Formula & Symmetry & System & expt. & Method & Remark & Result \\
\hline
trigonal rubidium zinc nickel chloride Rb$_{2}$ZnNiCl$_{6}$ & P$\bar{3}$m1 & - & - & HSE06 hybrid DFT & - & largest spin moment on one atom 1.594 μB \\
vacancy-ordered double perovskite Rb2SnBr6 & Fm-3m & (111) surface, 12.7 Å film & - & GGA-PBE & - & computed smallest direct gap 1.527 eV \\
trigonal ordered NbS$_{1.5}$Se$_{0.5}$ & P3m1 & $\mathrm{Ta_{Nb}}$ center (site 4 of 4), 25% Ta & - & PBE+D3(BJ) & doubtful & density of states within about 0.4 eV of the Fermi level 0.669 states/eV per atom \\
monoclinic aluminum gallium niobium nitride Al$_{2}$GaNb$_{3}$N$_{8}$ & Pm & - & - & rev-vdW-DF2 & doubtful & hole mass (harmonic mean over directions) 1.672 m_e \\
L12 Ni$_{3}$Pt & - & - & a = 3.65 Å (L1_2) & GGA-PBE & - & lattice constant a 3.655 Å; density 12.62 g/cm³; mean distance to the nearest neighbour 2.584 Å; shortest distance between two atoms 2.584 Å \\
trigonal zirconium tin sulfide ZrSn$_{3}$S$_{8}$ & P$\bar{3}$m1 & - & - & PET-MAD-S 1.6+D3(BJ) (machine-learned potential) & - & bulk modulus 38 GPa \\
(1 1 0)-oriented Ni surface & - & 9.9 Å film & - & DFT-LDA & - & density of states within about 0.2 eV of the Fermi level 1.912 states/eV per atom; spin polarisation near the Fermi level -82.15 %; largest spin moment on one atom 0.760 μB \\
(0 1 0)-oriented monoclinic BaSSe surface & Cc & 9.8 Å film & - & GGA-PBE & - & electron affinity 3.09 eV \\